Calculated properties

BaGe7As3P9 (space group P1) was studied in r2SCAN, where its energy of mixing ΔE_mix (reference states: BaGe7P12 and BaGe7As12, both in space group R-3) equals 8.077 meV per atom. Within SCAN+rVV10, BaGe7As10P2 (space group P-1) (remark: doubtful: it includes the strain energy of another functional's geometry) is found to have an energy of mixing ΔE_mix (reference states: BaGe7P12 and BaGe7As12, both in space group R-3) of 5.420 meV per atom.